Crystal	Symmetry	System	Theory	Remark	Result
wadeite (K2ZrSi3O9)	-	substitutional P impurity at the Si site	r2SCAN with HSE06 band edges	further charges may be stable	(0/+) defect level above the top of the valence band 5.23 eV; (0/+) defect level below the bottom of the conduction band 1.45 eV; (-/0) defect level above the top of the valence band 5.40 eV; (-/0) defect level below the bottom of the conduction band 1.28 eV
BxAl1−xN (x = 0.625)	P63/mmc, no. 194	randomly mixed alloy	r2SCAN+rVV10	The cell didn't keep the structure that is given, since its atoms lie 0.38 Å (rms) from their sites, so its values are those of a distorted form	average length of the boron–nitrogen bonds in this structure 1.48 Å; average length of the aluminum–nitrogen bonds in this structure 1.81 Å
Cd1 Mg1 Te2	R3m, no. 160	substitutional Li impurity at the Mg site, in the growth regime where the defect forms most readily	r2SCAN+rVV10 with HSE06 band edges	-	charge-state +1 formation energy (EF at the VB maximum) 1.63 eV; charge-state 0 formation energy (EF at the VB maximum) 1.20 eV; charge-state -1 formation energy (EF at the VB maximum) 1.31 eV
As1 Cd1 Ga1 S1	R3m, no. 160	substitutional O impurity at the As site	r2SCAN with HSE06 band edges	-	(-/+) defect level above the top of the valence band 1.17 eV; (-/+) defect level below the bottom of the conduction band 0.22 eV
Ca2TiO4	Pnma	(100) surface, ending in Ca over 2 O, from the bulk band edges	HSE06	-	CBM depth below vacuum -0.43 eV
(100) Co1 Ir4 surface	I4/m, no. 87	top layer Ir, then Ir, Ir and Ir	r²SCAN	-	work function 5.25 eV
LuTaO4 (lutetium tantalate)	I41/a, no. 88	Ta-on-Lu antisite defect	r2SCAN with HSE06 band edges	further charges may be stable	N_unpaired (q = +2) 0.00; N_unpaired (q = +1) 1; N_unpaired (q = 0) 2
Ge1 O16 Sn7	Immm, no. 71	Sn-on-Ge antisite defect, in the growth regime where the defect forms most readily	r2SCAN with HSE06 band edges	Its formation energy is below zero at every Fermi level, so either the crystal takes up this defect in bulk, or a competing phase that would limit it isn't listed	charge-state 0 formation energy (EF at the VB maximum) -0.34 eV
α-aluminum oxide	R-3c, no. 167	Al-site vacancy adjacent to the H interstitial	HSE06	the host may rearrange around v_Al–H_i(+2); the host may rearrange around v_Al–H_i(+1)	(+/2+) defect level above the top of the valence band 0.70 eV; (+/2+) defect level below the bottom of the conduction band 7.40 eV
Au1 Cu1 In2 S4	Fmm2, no. 42	substitutional Cr impurity at the Cu site, in the growth regime where the defect forms most readily	r2SCAN with HSE06 band edges	-	charge-state +2 formation energy (EF at the VB maximum) 0.42 eV; charge-state +1 formation energy (EF at the VB maximum) 0.79 eV; charge-state 0 formation energy (EF at the VB maximum) 2.09 eV
TiAl3 (titanium trialuminide)	I4/mmm, no. 139	dilute solid solution of indium	r²SCAN	it replaces Al; with a chemical potential of -0.34 eV for the replaced atom	enthalpy of dissolution of the solute from its elemental form 0.36 eV
Ag2GaBS4	I-4	S on Ga's site	r2SCAN with HSE06 band edges	-	N_unpaired (q = +1) 0.00; N_unpaired (q = 0) 1; N_unpaired (q = -1) 0.00; N_unpaired (q = -2) 1; N_unpaired (q = -3) 0.00
Sc3AsS2	P-3m1	-	r²SCAN	-	atomic volume 18.6 A^3/atom
(0001) Sb1 Te1 surface	P-3m1, no. 164	top layer Te, then Sb, Te, Sb, Te and Sb	r2SCAN+rVV10	-	work function 4.44 eV
alpha-triphosphorus pentanitride	C2/c, no. 15	substitutional C impurity at the N site, frac. coords [0.14, 0.36, 0.9], Wyckoff symbol 8f	r2SCAN with HSE06 band edges	-	(0/+) defect level above the top of the valence band 0.19 eV; (0/+) defect level below the bottom of the conduction band 4.86 eV; (-/0) defect level above the top of the valence band 1.62 eV; (-/0) defect level below the bottom of the conduction band 3.44 eV
(10-17) Bi2 Sn1 Te4 surface	R-3m, no. 166	top layer Te, then Bi2SnTe2	r2SCAN+rVV10	-	surface energy per unit area 0.38 J/m²
FeMo2S4	C2/c	(001) surface, ending in half a plane of Fe over S	r²SCAN	-	surface energy per unit area 0.68 J/m²
ZnO (zinc(II) oxide)	-	substitutional N impurity at the O site adjacent to a Zn-site vacancy	HSE06	N_O–v_Zn can rearrange into a lower defect	metastable (2-/-) defect level above the top of the valence band 1.43 eV; metastable (2-/-) defect level below the bottom of the conduction band 1.10 eV
(101) Co1 Fe6 Si1 surface	P4/mmm, no. 123	top layer 2 Fe, then 2 Fe and CoSi	r²SCAN	-	work function 3.73 eV
SrMg2NiF8	Cmmm	(010) surface, ending in F over F and SrMg2NiF4	r2SCAN+U	-	Δz of surface F (positive away from the slab center) -0.19 Å
Ce1 Hf3 O8	P1, no. 1	Hf-site vacancy, Wyckoff position 1a at (0.48, 0.51, 0.95), chemical potentials most favourable to the defect	r2SCAN with HSE06 band edges	-	formation energy (EF = Eg/2) 5.18 eV
TaVB3	Cmcm	(110) surface, ending in Ta over V	r²SCAN	-	surface energy per unit area 3.69 J/m²
(110) Ag1 Ga1 Mg2 Se4 surface	I-42m, no. 121	top layer AgGaSe2, then Se, from the bulk band edges	HSE06	-	CBM depth below vacuum 4.05 eV
alpha-quartz SiO2	P3221	F on O's site	HSE06	shallow levels aren't counted	most positive stable net charge 1 e; lowest stable charge state q_min -1 e
Ba1 Cu1 Ga1	P-1, no. 2	-	r2SCAN+rVV10	-	net spin moment 0.12 Bohr magnetons per atom
(20-21) 2H delafossite silver aluminum oxide surface	-	top layer O (out of AgO), then Ag (out of AgO), O, Al and AgO and, on the other side, top layer O, then O (out of AgO), Al, Ag (out of AgO) and O	r²SCAN	-	surface energy averaged over both terminations 1.26 J/m²; tensile surface stress averaged over both faces and all in-plane directions 1.8 N/m
HfZrO4 (HZO)	Pc, no. 7	substitutional Ta impurity at the Hf site adjacent to a substitutional Y impurity at the Zr site, ordered alloy	PBE0	some electrons of Ta_Hf–Y_Zr(-3) may be the host's own	pairing energy (Ta_{Hf}′′ + Y_{Zr}′ -> (Ta_{Hf}–Y_{Zr})′′′, energy cost of separating the pair) -0.04 eV
perovskite calcium hafnium sulfide	-	native Hf interstitial	DD-RSH-CAM	further charges may be stable	(0/+) defect level above the top of the valence band 2.51 eV; (0/+) defect level below the bottom of the conduction band 0.07 eV
Sc3S4	C2/m	(100) surface, ending in half a plane of Sc over 2 S	r²SCAN	-	work function 2.09 eV
2H-tungsten disulphide	-	substitutional Nb impurity at the W site	r2SCAN+rVV10 with HSE06 band edges	-	(-/0) defect level above the top of the valence band 0.09 eV; (-/0) defect level below the bottom of the conduction band 1.48 eV
filled skutterudite CeRu4As12	-	neutral Ce-site vacancy, cerium-rich environment	r²SCAN	-	E_form 5.51 eV
GaAs (gallium(III) arsenide)	-	substitutional S impurity at the As site adjacent to a substitutional Si impurity at the As site	HSE06	-	pairing energy (Fermi energy at the valence band edge, energy cost of separating the pair) 0.30 eV; pairing energy (Fermi energy at mid-gap, energy cost of separating the pair) 0.30 eV; pairing energy (Fermi energy at the conduction band edge, energy cost of separating the pair) 0.30 eV; pairing energy (neutral pair from neutral constituents, energy cost of separating the pair) 1.65 eV